| compound | symmetry | method | remark | E$_{mix}$ (ref. SiSSe and GeSSe, both Cmmm) [meV per atom] |
|---|---|---|---|---|
| SiGe$_{3}$S$_{4}$Se$_{4}$ | Imm2 | SCAN | doubtful: it includes the strain energy of another functional's geometry | 1.137 |